At the constrained RPA (on PBEsol's bands without spin) level, CuF2 [Pbcn] shows a cRPA Hubbard U for the frontier d bands of 8.1 eV, a Hund's exchange JH of the frontier d bands from constrained RPA of 0.64 eV, a U/W (cRPA, frontier d bands) of 2.96 and an energy needed to transfer an electron from one ion to another, normalized by its orbitals' broadening from hopping of 4.65. At the r²SCAN level, RbNaGeF6 [F-43m] shows a r2SCAN electronic dielectric constant of 1.90. At the GGA-PBE level, La2Cu2I [R-3m] shows a theoretical density of 6.29 g cm⁻³, a cohesive energy per atom of 3.96 eV atom⁻¹ and a D(EF) of 0.77 per eV per atom. At the r²SCAN+rVV10 level, rock-salt lanthanum monotelluride shows a heat of formation of -1.8 eV atom⁻¹. Experimentally, LaTe (Fm-3m) has a formation enthalpy of -279.2 kJ/mol (298 K, Knudsen effusion mass spectrometry). At the HSE level, BaPtS [P213] shows a calculated band gap of 1.1 eV. At the GGA-PBE level, Ti2MoB6 [P6/mmm] shows a volume per atom of 9 Å3/atom. At the r²SCAN+rVV10 level, BiHg3I3 [P31m] shows a magnetization M of 0.0 Bohr magnetons per atom. According to r²SCAN, RbCu2F5 [Pmc21] has a theoretical density of 3.76 g cm⁻³, a decomposition energy ΔEd (compound minus competing phases) of 100 meV atom⁻¹ and a cohesive energy per atom of 3.69 eV atom⁻¹. At the r²SCAN+rVV10 level, CsPaSe3 [Cmcm] shows a volume per atom of 33 Å3/atom. According to GGA-PBE, BaGe(BO3)2 [R-3] has a heat of formation of -2.4 eV atom⁻¹. According to PBEsol, harmonic, CrI2 [R-3] has a lowest Γ-point optical phonon frequency (PBEsol, negative if imaginary) of 56 1/cm, an ω_max(Γ) (PBEsol, no NAC) of 203 1/cm, a minimum phonon wavenumber over wave vectors that double the unit cell (DFT-PBEsol, negative when imaginary) of 27 1/cm, a PBEsol frequency of the most unstable phonon mode (negative, or 0 if no mode is unstable) of 0 1/cm, a maximum lattice vibrational frequency at the PBEsol level of 203 1/cm and an average phonon frequency (PBEsol) of 99 1/cm. At the r²SCAN+rVV10 level, HfSnS3 [Pnma] shows an energy liberated on incorporation of O2 of 7.21 eV per molecule and a first-step O2 uptake by mass of 4.1 %.